* the reaction CH2NH* → CH2N* + H* on Si-terminated C54-TiSi2(111): r2SCAN+rVV10//rev-vdW-DF2 (remark: the same calculation in rev-vdW-DF2 missed its lab check) reaction barrier measured from the adsorbed reactant 1.39 eV, apparent activation energy relative to the gas-phase reactant -0.56 eV
* CH3-terminated Si(111) (one CH3 per surface Si atom), band of the antisymmetric deformation of CH3 bonded to Si (18 modes per cell), 1.2 nm² surface cell: GGA-PBEsol (remark: not checked against measurements) integrated IR absorption intensity per cell, polarised along the surface normal 0.2 km/mol
* DEA reaction of an isolated Ni(NH2) molecule yielding Ni⁻ and neutral NH2: B2GP-PLYP-D3(BJ)//ωB97X-D3(BJ) (remark: not checked against measurements; the double hybrid and the other functionals disagree; spin-contaminated; an electronic state is unsure) thermodynamic threshold (T = 0 K) 0.78 eV
* cubic ZnSe, Si_Zn center: r2SCAN with HSE06 band edges (remark: a charge may not be stable; the host's gap may be too narrow) (2+/1+) CTL above the VBM 1.68 eV, (2+/1+) CTL below the CBM 0.74 eV, (1+/0) CTL above the VBM 1.79 eV, (1+/0) CTL below the CBM 0.63 eV
* polar orthorhombic (Pca21) ZrO2 with Si on 6.25% of the cation sites, (111) layer biaxially strained by -1%, one Zr30Si2O64 quasirandom cell, no configurational averaging: GGA-PBEsol (remark: not checked against measurements) direction-averaged clamped-strain static permittivity 28.5, through-thickness static dielectric constant at fixed strain 30.0, direction-averaged optical permittivity 5.37, ε_a at fixed strain (static, long axis) 20.4, static dielectric constant along b at fixed strain 30.3, clamped static relative permittivity along the polar axis c 34.8
* interstitial H in a-InGaZnO4 at a reduced density of 4.75 g/cm³, structure 6, 168 atoms per cell, E_F = E_C, μ = ½E(H2): HISS (remark: a learned potential made the glass; not checked against measurements; includes a lasting rearrangement of the glass) E_form at the most stable site (OH beside 2 trapped e⁻, q = -1) -0.76 eV
* Cu in Fm-3m, S on Cu's site at the coherent twin boundary on (111): PBEsol on r2SCAN geometries (remark: not checked against measurements) ΔE_seg (site adjacent to the fault plane, nearest position, negative = segregation favored) -0.072 eV
* slab model of the orthorhombic Pca21 ZrO2 (001) surface (free-standing, 6 cation layers), polar axis [001], adsorbed F⁻ on the + face and O → F on the − face, 2 each per 27 Å², faces named by the polarization before relaxation: r2SCAN+rVV10 (remark: not checked against measurements; the film left that phase as it relaxed, and what it became depends on the search) excess energy normalised to surface area, averaged over both sides, taking the crystal and free HF and H2O at 0 K as zero -0.047 J m⁻², E_form referenced to monoclinic P21/c bulk and free molecular HF and H2O at 0 K 21.6 meV per cation, vacuum level difference between the polar faces (positive minus negative) 0.00 eV
* Ta(HI)(NH)I4* decomposition to Ta(NH)I4* and HI* over the N-terminated (10-11) facet of epsilon-TaN: harmonic transition-state theory on rev-vdW-DF2 (remark: this method missed its lab check on barriers; a reactant or product has no intact minimum; further bonds break past the saddle) log10 k_b (s⁻¹ per site, unit coverages) at 300 °C -14.7
* solid Cu(C7H10)(tfac) (C7H10 has SMILES C=C(C)C#CCC), molecular crystal, space group P-1, Z = 2 in the primitive cell: rev-vdW-DF2 (remark: this method missed its lab check on differences between like compounds; melting and decomposition are ignored; this method overstates metal-organics' vapor pressures, on average over tenfold; this functional's sublimation energies depend on the pseudopotentials) log10 of the 25 °C saturation vapor pressure in Pa -1.8, log10 of the 50 °C saturation vapor pressure in Pa -0.2, log10 of the 100 °C saturation vapor pressure in Pa 2.2, log10 of the 150 °C saturation vapor pressure in Pa 4.1, equilibrium sublimation temperature at p = 1 Torr 371 K
* one Co atom on freestanding graphene containing a 55-77 Stone-Wales defect: rev-vdW-DF2 on r2SCAN+rVV10 geometries (remark: not checked against measurements) out-of-plane migration barrier through the layer from the landing site 2.43 eV
* adsorbed TiBr4 on N/Ti-terminated TiN(100): optB88-vdW//rev-vdW-DF2 (remark: the same calculation in rev-vdW-DF2 missed its lab check) binding energy to the surface (negative if bound) -3.94 eV, formation energy referenced to solid Ti and gas-phase HBr and H2 -9.10 eV
* substitutional N at the O site in a-InGaZnO with In:Ga:Zn = 3:1:2, at an O site originally bonded to Zn at 1.94 Å, Ga at 1.95 Å, Zn at 2.06 Å, In at 2.24 Å, Fermi level at the conduction band minimum, against ½N2 and ½O2: HISS (remark: a learned potential made the glass; not checked against measurements, and a related check on crystals missed; one site in one model; may include the glass's own relaxation) E^f (q = +1) 5.47 eV, E^f (q = -1) 3.13 eV
* Al(MeCp) adsorbed on Al/Sc-terminated Al3Sc(111): rev-vdW-DF2 (remark: this method missed its lab check) binding energy to the surface (negative if bound) -1.84 eV, formation energy referenced to solid Al and gas-phase CH4 and H2 5.38 eV
* gas-phase dissociation nBu⁺ (rearranged) → nPr + CH2⁺, parent molecule: butyl radical: ωB97M-V//ωB97X-D3(BJ) (remark: not checked against measurements) ΔE of dissociation at 0 K 7.53 eV
* N-substituted 3C-SiC (F-43m) at a doping level of 3.0×10²¹ atoms/cm³ (6.25% of Si lattice positions), periodic doping, neutral charge state, lattice vectors held at pristine r2SCAN values, 3m symmetry at the dopant, SOC off: TASK on r2SCAN geometries (remark: not checked against measurements) minority-spin energy shift of the lowest split CBM component (doped minus undoped) -0.122 eV, weight of the conduction band minimum (CBM) state in its lowest split level, minority spin 17 %, minority-spin CB edge shift (doped − undoped), second-lowest split level 0.328 eV, 2nd-lowest E_c sublevel spectral weight (minority spin) 64 %, shift on doping of the third-lowest level into which the conduction band edge splits (minority spin) 0.517 eV, spectral weight of the third-lowest level into which the conduction band edge splits (minority spin) 8 %